DFT results

Electrons in InS in Pnnm was studied in HSE06+SOC, where its Seebeck coefficient at 900 K and a carrier concentration of 1e+18 cm⁻³ equals -589 μV/K, its Seebeck coefficient at 900 K and a carrier concentration of 1e+19 cm⁻³ equals -392 μV/K and its Seebeck coefficient at 900 K and a carrier concentration of 1e+21 cm⁻³ equals -101 μV/K.

tetragonal NiAuAl in I4mm, #107 was studied in DFT-r2SCAN, where its absolute value of the nuclear quadrupole coupling constant of gold equals 171 MHz and its max. NQR freq. (Au) equals 85.6 MHz.

Within r²SCAN+SOC, triclinic C₂₆H₃₂Cl₂MnN₄O₂ in P-1, #2 is found to have an orbital contribution to the Mn magnetic moment with spins oriented along [1 0.09 0.26] of 0.004 μB and an orbital contribution to the Mn magnetic moment with spins oriented along [0.02 1 0.26] of 0.003 μB.

ScAg on a β-Ga₂O₃(001) substrate was studied in r²SCAN with HSE06 band edges (remark: this method failed its lab check), where its φBn equals -0.04 eV.